First-principles data

| formula | case | theory | remark | result |
|---|---|---|---|---|
| bare amorphous Al2O3 | ligand transfer O* + CCl4 → O-CCl3* + Cl*, which hands Cl to a top Al atom (originally bonded to 3 O), 1.11 nm² cell | RPBE//r2SCAN+rVV10 | not checked against measurements; one patch of a glass that a learned potential made | activation barrier (from the adsorbed state) 0.31 eV; transition-state energy (relative to the separated reactants) 0.62 eV; reverse barrier 1.97 eV; overall barrier (largest rise from any state to a later one) 0.63 eV |
| H-precovered 4H-SiC(000-1) surface with bilayer steps, bare only where the reaction needs open sites | reaction Cl* + H* → HCl(g) (recombinative desorption) at an atom of a step's edge and a top atom bonded to it (Si-Cl and C-H), 2.62 nm² simulation cell | r2SCAN+rVV10 | this method missed its lab check on barriers; the saddle may be that of another motion | activation barrier 3.70 eV; reverse barrier (from the adsorbed products) 0.10 eV; overall barrier (largest rise from any state to a later one, desorption included) 3.96 eV |
| clean Ge(001)-2×1 | reaction C2H2(g) → C2H2* (addition to dangling bonds; one C atom bonds to each site) at the two atoms of one dimer (bare Ge and bare Ge), 2.56 nm² cell | HSE06-D3(BJ)//r2SCAN+rVV10 | r2SCAN+rVV10 missed its lab check on barriers | activation barrier (from the adsorbed state) 0.30 eV; transition-state energy (relative to the separated reactants) -0.25 eV; reverse barrier 1.80 eV |
| (2×1)-reconstructed Si(001) slab with the remaining surface sites capped by Cl atoms | reaction SiH3CH3(g) → SiH3* + CH3* (dissociative adsorption) at the two atoms of one dimer (bare Si and bare Si), computational cell spanning 2.36 nm^2 | HSE06-D3(BJ)//r2SCAN+rVV10 with a ωB97M-V cluster correction | r2SCAN+rVV10 missed its lab check on barriers; a higher saddle may lie on the way | activation barrier (from the adsorbed state) 1.31 eV; transition-state energy (relative to the separated reactants) 0.51 eV; reverse barrier 3.10 eV |
| α-cristobalite SiO₂(101) surface with a single-silanol density of 4.9 nm⁻² | reaction O-AlEt2* + NH3 → O-AlEt(NH2)* + C2H6 (co-reactant's ligand exchange; following O-H* + AlEt3 → O-AlEt2* + C2H6; the grafted Al is bonded to one O and one OH of the surface), 1.63 nm² simulation cell | ωB97M-V//r2SCAN+rVV10 with a CCSD(T) cluster correction | r2SCAN+rVV10 missed its lab check on barriers | activation barrier (from the adsorbed state) 0.98 eV; transition-state energy (relative to the separated reactants) -0.03 eV; reverse barrier (from the adsorbed products) 0.75 eV |
| monoclinic HfO₂(-111), hydroxylated (2.3 nm⁻² terminal OH, 2.3 nm⁻² bridging OH, 2.3 nm⁻² H₂O) | etch step *Hf + *OH + HF(g) + H2O(g) → *Hf-F + H2O(g) + H2O(g) (HF turning OH into H2O, with H2O as the proton's relay), in-plane supercell area: 1.31 nm2 | r2SCAN+rVV10 | not checked against measurements; no saddle was found; the barrier from the intact adsorbed state is unknown | activation barrier (from the start of the path) 0.00 eV |
| F-covered Mo(110) (3.6 F atoms per nm² on the terrace) | etch step *MoO2 + *F → MoO2F(g) (the Mo is an adatom, and takes F from the terrace), in-plane supercell area: 1.12 nm2 | r2SCAN+rVV10 | not checked against measurements; a higher saddle may lie on the way | activation barrier 1.10 eV; reverse barrier (from the adsorbed products) 0.27 eV |
| Si(110) surface with its remaining dangling bonds terminated by H | reaction CH3* + H* → CH4(g) (recombinative desorption) at two bonded surface atoms (Si-CH3 and Ge-H), 1.25 nm² simulation cell | HSE06-D3(BJ)//r2SCAN+rVV10 with a ωB97M-V cluster correction | r2SCAN+rVV10 missed its lab check on barriers; a higher saddle may lie on the way | activation barrier 2.91 eV; reverse barrier (from the adsorbed products) 1.49 eV |
| otherwise clean (2×4)-reconstructed (001) surface of GaP with mixed dimers | reaction PH3(g) + CH3* → PH2* + CH4(g) (exchange with a surface group; the molecule's H atom bonds to the surface group's C atom, and the rest of the molecule stays on the surface) at a surface Ga atom, adjacent P-H group, surface supercell of 2.36 nm² | rev-vdW-DF2//r2SCAN+rVV10 | not checked against measurements | activation barrier (from the adsorbed state) 1.79 eV; transition-state energy (relative to the separated reactants) 1.24 eV; reverse barrier (from the adsorbed products) 2.11 eV |
| amorphous TiO2 with 4.1 OH per nm² | reaction O-H* + Ru(cymene)(chd) → O-Ru(chd)(cymene·H)* (Ru(cymene)(chd) = (1,3-cyclohexadiene)(p-cymene)ruthenium), 1.46 nm² cell | HSE06-D3(BJ)//r2SCAN+rVV10 | r2SCAN+rVV10 missed its lab check on barriers; a lower path may exist; one patch of a glass that a learned potential made | activation barrier (from the adsorbed state) 1.84 eV; transition-state energy (relative to the separated reactants) 0.28 eV |
| β-Si₃N₄(0001) bearing 6.0 NH₂ groups and 6.0 NH groups per nm² | reaction N-BCl2* + N2H4 → N-BCl(NHNH2)* + HCl (co-reactant's ligand exchange; following N-H* + BCl3 → N-BCl2* + HCl; the grafted B is bonded to one NH of the surface), 1.50 nm² simulation cell | HSE06-D3(BJ)//r2SCAN+rVV10 | r2SCAN+rVV10 missed its lab check on barriers | activation barrier (from the adsorbed state) 0.61 eV; transition-state energy (relative to the separated reactants) -0.50 eV; reverse barrier (from the adsorbed products) 0.14 eV; overall barrier (largest rise from any state to a later one, desorption included) 0.83 eV |
| bare (100) face of TiN | reaction Mo(PhEt)2 → Mo(PhEt)* + PhEt* (Mo(PhEt)2 = bis(ethylbenzene)molybdenum) at a full inhibitor layer of acetylacetone (enol) (bound by Hacac → C5H7O2* + ½ H2; 3.4 per nm²), less one molecule per cell,, 1.78 nm² periodic slab model | r2SCAN+rVV10 | not checked against measurements; from a constrained structure, not a true saddle; its electronic state is in doubt | activation barrier (from the adsorbed state) 5.43 eV |
| amorphous WO3 with 4.1 OH per nm² (a model of tungsten's native oxide), carrying the product of O-H* + MoO2Cl2 → O-MoO2Cl* + HCl | reaction MoO2Cl* + H2 → MoHOCl(OH)*, 1.46 nm² periodic slab model | optB88-vdW//r2SCAN+rVV10 | not checked against measurements; one patch of a glass that a learned potential made; the precursor's own reaction is doubtful | activation barrier (from the adsorbed state) 1.86 eV; transition-state energy (relative to the separated reactants) 1.81 eV; reaction energy (from the separated reactants to the adsorbed products) 0.66 eV |
| pristine GaN(11-20) | reaction GeH4(g) → GeH3* + H* (dissociative adsorption; GeH3 goes to the Ga atom and H to the N atom) at two bonded surface atoms (bare Ga and bare N), computational cell spanning 1.14 nm^2 | HSE06-D3(BJ)//r2SCAN+rVV10 | r2SCAN+rVV10 missed its lab check on barriers | activation barrier (from the adsorbed state) 0.75 eV; transition-state energy (relative to the separated reactants) 0.12 eV; reverse barrier 2.01 eV; overall barrier (largest rise from any state to a later one) 0.75 eV |
| hydroxylated wurtzite ZnO(0001) (5.6 bridging OH nm⁻²) | reaction O-H* + WF6 → O-WF5* + HF (first ligand exchange), 1.08 nm² simulation cell | RPBE//r2SCAN+rVV10 | r2SCAN+rVV10 missed its lab check on barriers; a higher saddle may lie on the way; a more strongly bound state lies off this path; other bonds change too; the polar slab has an unscreened field | activation barrier (from the adsorbed state) 1.73 eV |
| amorphous SiOₓ with x = 1.5 (modelled as Si44O66) | reaction Si-O + HF → Si-F + H-O of one molecule with one Si-O bond, at the bond with the lowest transition state found | rev-vdW-DF2 on r2SCAN+rVV10 geometries | barely checked against measurements; the glass is a bond-switching model; probably about 0.2 eV too low, to judge by coupled cluster on molecules | activation barrier (from the molecule's lowest state beside the bond) 0.71 eV |
| clean Si(001)-(2×1) surface, εxx = εyy = −3.0% | reaction S (adatom) + Si (top layer) → S (top layer) + Si (adatom) (an adatom's exchange into the top layer), 2.22 nm² simulation cell | HSE06-D3(BJ)//r2SCAN+rVV10 | not checked against measurements | activation barrier 1.54 eV; reverse barrier 0.69 eV; overall barrier (largest rise from any state to a later one) 1.54 eV |